orthorhombic ZrTiSi4 (space group Amm2, No. 38) (-2.4% biaxial strain in the (100) plane) was studied in DFT-LDA, where its cell volume per atom equals 14.4 A^3/atom. Within DFT (PBE), NbTiGa6 (space group C2/m) is found to have a cell volume per atom of 16.1 A^3/atom.